{"formula": "monoclinic I₄LiSc", "sg": "No. 12", "xc": "HSE06+D3", "lattice constant a [Å]": 15.74, "lattice constant b [Å]": 4.166, "lattice constant c [Å]": 7.237, "density [g/cm³]": 4.395, "mean distance to the nearest neighbour [Å]": 2.876, "β of the conventional cell [°]": 117.0}
{"formula": "rhombohedral Ca₂Pt₃Rh", "sg": "No. 166", "case": "neutral carbon interstitial, 24-atom cell", "xc": "HSE", "density of states within about 0.4 eV of the Fermi level [states/eV per atom]": 0.432}
{"formula": "Rh2PtAl", "sg": "I-4m2", "case": "neutral Al-on-Pt antisite, 32-atom cell", "xc": "HSE", "density of states within about 0.4 eV of the Fermi level [states/eV per atom]": 0.590}
{"formula": "monoclinic Br₆GeMn₂", "sg": "No. 12", "case": "2D form, 2 layers", "xc": "rVV10", "net moment [μB per atom]": 1.11}